First-principles data

With PBE+D3(BJ), we obtain for ordered MoS$_{1.5}$Se$_{0.5}$ (Imm2) (+3% biaxial strain in (001), no Poisson relaxation) a ⟨d$_{NN}$⟩ of 2.422 angstrom, a shortest bond length from S to its first coordination sphere of 2.389 angstrom and a distance from S to its farthest first-shell neighbor of 2.427 angstrom.
With DFT (LDA), we obtain for LaZn$_{3}$PAs$_{2}$ (P$\bar{6}$m2) (same cell size and shape as YZn$_{3}$PAs$_{2}$) a ⟨d$_{NN}$⟩ of 2.358 angstrom and a mean La-site bond distance (CN = 3) of 2.536 angstrom.
With DFT-PBEsol, we obtain for Ga3P2Sb (P3m1) (on the lattice of Ga3As2Sb) a ⟨d$_{NN}$⟩ of 2.472 angstrom and a mean P-site bond distance (CN = 4) of 2.469 angstrom.
Calculations on Ni$_{2}$In (P6$_{3}$/mmc) (same cell size and shape as Cu$_{2}$In) with DFT-r2SCAN yield a ⟨d$_{NN}$⟩ of 2.583 angstrom and an average distance from the Ni site to its first coordination shell of 2.799 angstrom.
Calculations on H$_{2}$CdGeO$_{4}$ (Pm) (-3% biaxial strain in (001), no Poisson relaxation) with DFT-PBEsol yield a ⟨d$_{NN}$⟩ of 1.397 angstrom, a shortest bond length from H to its first coordination sphere of 1.133 angstrom and a distance from H to its farthest first-shell neighbor of 1.187 angstrom.
Calculations on ordered Ge$_{0.5}$Si$_{0.5}$O$_{2}$ (P2) (same cell size and shape as SnSiO$_{4}$) with DFT-r2SCAN yield a ⟨d$_{NN}$⟩ of 1.657 angstrom and a mean Ge-site bond distance (CN = 4) of 1.747 angstrom.
Calculations on ZrHf3Si4 (Pmm2) (on the lattice of ZrTi3Si4) with DFT (LDA) yield a ⟨d$_{NN}$⟩ of 2.590 angstrom and an average distance from the Hf site to its first coordination shell of 2.776 angstrom.
With DFT-PBE, we obtain for KLaHf2O6 (Amm2) (on the lattice of KLaTi2O6) a ⟨d$_{NN}$⟩ of 2.108 angstrom and a mean Hf-site bond distance (CN = 6) of 1.988 angstrom.
Calculations on GaAs (P6$_{3}$/mmc) (same cell size and shape as AlAs) with DFT-PBEsol yield a ⟨d$_{NN}$⟩ of 2.621 angstrom and a mean Ga-site bond distance (CN = 6) of 2.621 angstrom.
With DFT-PBE, we obtain for SnRuBa2O6 (I4/mmm) (on the lattice of Sr2RuSnO6) a ⟨d$_{NN}$⟩ of 2.166 angstrom and a mean Ba-site bond distance (CN = 8) of 2.853 angstrom.
Calculations on CdZnO2 (P3m1) (-2.25% biaxial strain in the (0001) plane, other dimensions held) with DFT-PBEsol yield a ⟨d$_{NN}$⟩ of 1.991 angstrom, a shortest bond length from O to its first coordination sphere of 1.913 angstrom and a distance from O to its farthest first-shell neighbor of 2.161 angstrom.
With DFT-PBEsol, we obtain for FeNiB$_{2}$ (Pmn2$_{1}$) (+2% biaxial strain in (001), no Poisson relaxation) a ⟨d$_{NN}$⟩ of 1.974 angstrom, a shortest bond length from Ni to its first coordination sphere of 2.114 angstrom and a distance from Ni to its farthest first-shell neighbor of 2.221 angstrom.
With DFT-PBEsol, we obtain for Heusler Co$_{2}$MnSi (Fm$\bar{3}$m) (under +2.25% shear between [110] and [001]) a ⟨d$_{NN}$⟩ of 2.380 angstrom, a shortest bond length from Si to its first coordination sphere of 2.377 angstrom and a distance from Si to its farthest first-shell neighbor of 2.438 angstrom.
Calculations on TaNbVN$_{3}$ (P3m1) (+3.6% biaxial strain in (0001), no Poisson relaxation) with DFT-PBE yield a ⟨d$_{NN}$⟩ of 2.218 angstrom, a shortest bond length from Ta to its first coordination sphere of 2.245 angstrom and a distance from Ta to its farthest first-shell neighbor of 2.259 angstrom.
Calculations on sillimanite (Al2SiO5) (Pnma) (+3% biaxial strain in the (100) plane, other dimensions held) with DFT-PBEsol yield a ⟨d$_{NN}$⟩ of 1.706 angstrom, a shortest bond length from O to its first coordination sphere of 1.598 angstrom and a distance from O to its farthest first-shell neighbor of 1.997 angstrom.
Calculations on LaYV2O8 (I-4m2) (+3.38% shear strain between [110] and [001]) with DFT-PBEsol yield a ⟨d$_{NN}$⟩ of 1.821 angstrom, a shortest bond length from O to its first coordination sphere of 1.705 angstrom and a distance from O to its farthest first-shell neighbor of 1.720 angstrom.
Calculations on a sheet of Al3TeSeS with DFT-r2SCAN yield a ⟨d$_{NN}$⟩ of 2.421 angstrom, a z$_{max}$ − z$_{min}$ of the atomic positions of 5.347 angstrom, a lattice parameter a of 3.816 angstrom, a lattice constant b of 19.69 angstrom and a mean Al-site bond distance (CN = 4) of 2.505 angstrom.
Calculations on FePt$_{3}$B$_{4}$ (Pm) (same cell size and shape as FeNi$_{3}$B$_{4}$) with DFT-PBEsol yield a ⟨d$_{NN}$⟩ of 1.900 angstrom and a mean Pt-site bond distance (CN = 7) of 2.170 angstrom.
With DFT-PBEsol, we obtain for Fe$_{4}$CoNi$_{3}$ (P4mm) (+2.4% biaxial strain in (100), no Poisson relaxation) a ⟨d$_{NN}$⟩ of 2.437 angstrom, a shortest bond length from Fe to its first coordination sphere of 2.437 angstrom and a distance from Fe to its farthest first-shell neighbor of 2.631 angstrom.
With DFT-PBEsol, we obtain for CoPt$_{3}$Si$_{4}$ (Pm) (under +1.5% shear between [010] and [001]) a ⟨d$_{NN}$⟩ of 2.347 angstrom, a shortest bond length from Co to its first coordination sphere of 2.295 angstrom and a distance from Co to its farthest first-shell neighbor of 2.879 angstrom.
Calculations on Fe$_{5}$Pt$_{3}$Ni$_{4}$ (Pm) (+2.4% biaxial strain in (001), no Poisson relaxation) with DFT-PBEsol yield a ⟨d$_{NN}$⟩ of 2.560 angstrom, a shortest bond length from Fe to its first coordination sphere of 2.508 angstrom and a distance from Fe to its farthest first-shell neighbor of 2.746 angstrom.
With DFT-r2SCAN, we obtain for In$_{4}$N$_{2}$PSb (Cm) (+2% biaxial strain in (001), no Poisson relaxation) a ⟨d$_{NN}$⟩ of 2.327 angstrom, a shortest bond length from Sb to its first coordination sphere of 2.734 angstrom and a distance from Sb to its farthest first-shell neighbor of 2.872 angstrom.
With DFT (LDA), we obtain for YNbO$_{4}$ (P$\bar{4}$m2) (under 6 GPa) (remark: doubtful) a ⟨d$_{NN}$⟩ of 2.063 angstrom and a shortest bond length from O to its first coordination sphere of 1.991 angstrom.
With DFT (LDA), we obtain for Mn2Co4SnSb (R-3m) (on the lattice of Mn2Co4GeSb) a ⟨d$_{NN}$⟩ of 2.470 angstrom and a mean Sn-site bond distance (CN = 8) of 2.495 angstrom.
With DFT-r2SCAN, we obtain for HfW2Ge3Si3 (I4mm) (on the lattice of VW2Ge3Si3) a ⟨d$_{NN}$⟩ of 2.587 angstrom and a mean Hf-site bond distance (CN = 10) of 2.730 angstrom.
With DFT-r2SCAN, we obtain for ordered Ga$_{0.75}$Al$_{0.25}$Sb (P3m1) (under +2.25% shear between [1$\bar{1}$00] and [11$\bar{2}$0]) a ⟨d$_{NN}$⟩ of 2.650 angstrom, a shortest bond length from Al to its first coordination sphere of 2.655 angstrom and a distance from Al to its farthest first-shell neighbor of 2.686 angstrom.
With DFT-PBEsol, we obtain for TaMn2 (P63/mmc) (+1.6% biaxial strain in the (0001) plane, other dimensions held) a ⟨d$_{NN}$⟩ of 2.497 angstrom, a shortest bond length from Mn to its first coordination sphere of 2.332 angstrom and a distance from Mn to its farthest first-shell neighbor of 2.491 angstrom.
With DFT-PBEsol, we obtain for ordered PtNiGe$_{0.5}$Si$_{1.5}$ (Pm) (+1.5% strain along [010], no Poisson relaxation) a ⟨d$_{NN}$⟩ of 2.335 angstrom, a shortest bond length from Ge to its first coordination sphere of 2.359 angstrom and a distance from Ge to its farthest first-shell neighbor of 2.848 angstrom.
With DFT-PBE, we obtain for Ta$_{2}$MoN$_{3}$ (P$\bar{6}$) (same cell size and shape as Ta$_{2}$NbN$_{3}$) a ⟨d$_{NN}$⟩ of 2.086 angstrom and a mean Mo-site bond distance (CN = 6) of 2.187 angstrom.
Calculations on ordered Ta$_{0.25}$Nb$_{0.75}$S$_{2}$ (P3m1) (same cell size and shape as TaNb$_{3}$Se$_{8}$) with PBE+D3(BJ) yield a ⟨d$_{NN}$⟩ of 2.500 angstrom and a mean S-site bond distance (CN = 3) of 2.501 angstrom.
Calculations on a sheet of CsF (on the lattice of TlF) with DFT-r2SCAN yield a ⟨d$_{NN}$⟩ of 2.728 angstrom, a z$_{max}$ − z$_{min}$ of the atomic positions of 3.663 angstrom and a mean Cs-site bond distance (CN = 5) of 2.753 angstrom.
With DFT-r2SCAN, we obtain for GaAlNAs (R3m) (+1.5% biaxial strain in (0001), no Poisson relaxation) a ⟨d$_{NN}$⟩ of 2.072 angstrom, a shortest bond length from Al to its first coordination sphere of 1.876 angstrom and a distance from Al to its farthest first-shell neighbor of 1.876 angstrom.